According to ωB97M-V//ωB97X-D3(BJ), gaseous Ge(SiH3)2 (name: bis(silyl)germanium) has a change in the cation's energy on relaxing from the neutral's geometry of -0.79 eV and a change in the anion's energy on relaxing from the neutral's geometry of -0.21 eV.
At the ωB97M-V//ωB97X-D3(BJ) level, gaseous TaO2F (name: fluorodioxotantalum) shows a change in the cation's energy on relaxing from the neutral's geometry of -0.31 eV and a change in the anion's energy on relaxing from the neutral's geometry of -0.12 eV.
At the ωB97M-V//ωB97X-D3(BJ) level, gaseous SbMe2(NHMe) (name: dimethyl(methylamido)antimony) shows a change in the cation's energy on relaxing from the neutral's geometry of -0.79 eV.
At the ωB97M-V//ωB97X-D3(BJ) level, gaseous SeO2(OH) (name: hydroxodioxoselenium) (remark: spin-contaminated) shows a change in the cation's energy on relaxing from the neutral's geometry of -0.81 eV.
According to ωB97M-V//ωB97X-D3(BJ), gaseous Mn(CO) (name: carbonylmanganese) has a change in the cation's energy on relaxing from the neutral's geometry of -0.45 eV.
At the ωB97M-V//ωB97X-D3(BJ) level, gaseous OsCp2 (name: bis(cyclopentadienyl)osmium) shows a change in the cation's energy on relaxing from the neutral's geometry of -0.16 eV.
According to ωB97M-V//ωB97X-D3(BJ), gaseous NiCl2(thf) (name: dichloro(tetrahydrofuran)nickel) (remark: DFT may falsely share the charge between the ion's pieces) has a change in the cation's energy on relaxing from the neutral's geometry (the cation is in loosely held pieces) of -1.40 eV.
According to ωB97M-V//ωB97X-D3(BJ), gaseous Se(NMe2) (name: (dimethylamido)selenium) has a change in the cation's energy on relaxing from the neutral's geometry of -0.12 eV and a change in the anion's energy on relaxing from the neutral's geometry of -0.53 eV.
At the ωB97M-V//ωB97X-D3(BJ) level, gaseous RhF(OH) (name: fluoro(hydroxo)rhodium) shows a change in the cation's energy on relaxing from the neutral's geometry of -0.25 eV and a change in the anion's energy on relaxing from the neutral's geometry of -0.16 eV.
At the ωB97M-V//ωB97X-D3(BJ) level, gaseous ZrOCl (name: chlorooxozirconium) shows a change in the cation's energy on relaxing from the neutral's geometry of -0.10 eV.
At the ωB97M-V//ωB97X-D3(BJ) level, gaseous SnMe(SiH3) (name: methyl(silyl)tin) shows a change in the cation's energy on relaxing from the neutral's geometry (the cation is rearranged) of -0.97 eV and a change in the anion's energy on relaxing from the neutral's geometry of -0.10 eV.
At the ωB97M-V//ωB97X-D3(BJ) level, gaseous TaCl(OEt) (name: chloro(ethoxo)tantalum) (remark: a ground state's spin is unsure; spin-contaminated) shows a change in the cation's energy on relaxing from the neutral's geometry of -0.36 eV and a change in the anion's energy on relaxing from the neutral's geometry of -0.07 eV.
According to ωB97M-V//ωB97X-D3(BJ), gaseous SiHFI (name: fluoroiodosilyl radical) has a change in the cation's energy on relaxing from the neutral's geometry of -1.06 eV and a change in the anion's energy on relaxing from the neutral's geometry of -0.86 eV.
According to ωB97M-V//ωB97X-D3(BJ), gaseous GeBr4 (name: germanium tetrabromide) has a change in the cation's energy on relaxing from the neutral's geometry of -0.69 eV and a change in the anion's energy on relaxing from the neutral's geometry of -0.95 eV.
At the ωB97M-V//ωB97X-D3(BJ) level, gaseous BCl3(NCMe) (name: (acetonitrile)trichloroboron) shows a change in the cation's energy on relaxing from the neutral's geometry of -0.49 eV.
According to ωB97M-V//ωB97X-D3(BJ), gaseous AlH(NEt2) (name: (diethylamido)hydridoaluminium) has a change in the cation's energy on relaxing from the neutral's geometry of -1.22 eV and a change in the anion's energy on relaxing from the neutral's geometry of -0.47 eV.
At the ωB97M-V//ωB97X-D3(BJ) level, gaseous WEtF5 (name: ethylpentafluorotungsten) shows a change in the cation's energy on relaxing from the neutral's geometry of -1.37 eV and a change in the anion's energy on relaxing from the neutral's geometry of -0.47 eV.
At the ωB97M-V//ωB97X-D3(BJ) level, gaseous In(OEt) (name: ethoxoindium) shows a change in the cation's energy on relaxing from the neutral's geometry of -0.35 eV.
At the ωB97M-V//ωB97X-D3(BJ) level, gaseous Si(OSiH3) (name: (siloxo)silicon) shows a change in the cation's energy on relaxing from the neutral's geometry of -0.48 eV and a change in the anion's energy on relaxing from the neutral's geometry of -0.19 eV.
At the ωB97M-V//ωB97X-D3(BJ) level, gaseous GaF3(CO) (name: carbonyltrifluorogallium) (remark: DFT may falsely share the charge between the ion's pieces) shows a change in the cation's energy on relaxing from the neutral's geometry (the cation is in loosely held pieces) of -1.70 eV.
According to ωB97M-V//ωB97X-D3(BJ), gaseous LiBr (name: lithium bromide) has a change in the cation's energy on relaxing from the neutral's geometry of -0.23 eV and a change in the anion's energy on relaxing from the neutral's geometry of -0.04 eV.
According to ωB97M-V//ωB97X-D3(BJ), gaseous Mo(CO)3(NH3) (name: amminetricarbonylmolybdenum) has a change in the cation's energy on relaxing from the neutral's geometry of -0.38 eV and a change in the anion's energy on relaxing from the neutral's geometry of -0.08 eV.
According to ωB97M-V//ωB97X-D3(BJ), gaseous InHMeCl (name: chlorohydrido(methyl)indium) has a change in the cation's energy on relaxing from the neutral's geometry of -0.87 eV and a change in the anion's energy on relaxing from the neutral's geometry of -0.78 eV.
According to ωB97M-V//ωB97X-D3(BJ), gaseous LuMe (name: methyllutetium) has a change in the cation's energy on relaxing from the neutral's geometry of -0.01 eV.